{"compound": "BaYPdNiO5", "space_group": "P4mm", "method": "LDA (VWN)", "computed band gap [eV]": 0.00}
{"compound": "tetragonal CdHg3Te4", "space_group": "I-42m", "system": "-1% biaxial strain in the (100) plane", "method": "DFT-r2SCAN", "computed band gap [eV]": 0.00}
{"compound": "orthorhombic Sc5Sb4Te", "space_group": "Immm", "method": "DFT-r2SCAN", "computed band gap [eV]": 0.00}
{"compound": "C10H6Ga2F4N4", "space_group": "C2/m", "system": "-1.5% uniaxial strain along [001]", "method": "HISS", "computed band gap [eV]": 5.38}
{"compound": "WReSeS3", "system": "sheet, -2% uniaxial strain along a shortest lattice vector", "method": "DFT (LDA)", "computed band gap [eV]": 0.00}
{"compound": "monoclinic Ge6S3Se2Te", "space_group": "Cm", "method": "DFT-PBEsol", "remark": "doubtful: the gap is so narrow that the bands may be crossed or inverted", "computed band gap [eV]": 0.02}
{"compound": "tetragonal Cs3SeO4F", "space_group": "I4/mcm", "method": "DFT-r2SCAN", "computed band gap [eV]": 4.94}
{"compound": "monoclinic Hf2TiPd2Ni2Sb4", "space_group": "Pm", "system": "at 8 GPa", "method": "DFT-PBEsol", "computed band gap [eV]": 0.00}
{"compound": "TlInMnSnI6", "space_group": "R3", "method": "LAK", "computed band gap [eV]": 1.82}
{"compound": "rhombohedral Pb3Sn2SSe4", "space_group": "R3m", "system": "-4.5% biaxial strain in the (0001) plane", "method": "DFT-HSE06", "computed band gap [eV]": 0.00}
{"compound": "orthorhombic Ru6Al5Si", "space_group": "Cmmm", "method": "BLYP", "computed band gap [eV]": 0.00}
{"compound": "hexagonal RaIrPdSe6", "space_group": "P-6m2", "method": "SCAN", "computed band gap [eV]": 0.00}
{"compound": "cubic Pu4As3P", "space_group": "Pm-3m", "system": "+0.5% biaxial strain in the (001) plane", "method": "DFT-HSE06", "computed band gap [eV]": 0.00}
{"compound": "trigonal Sn6SiC", "space_group": "P3m1", "method": "mBEEF", "computed band gap [eV]": 0.00}
{"compound": "NiAs-type NbS", "system": "-3% uniaxial strain along [1-100]", "method": "DFT-HSE06", "computed band gap [eV]": 0.00}
{"compound": "tetragonal Mn2AgSnSe4", "space_group": "I-42m", "method": "DFT-r2SCAN", "computed band gap [eV]": 0.00}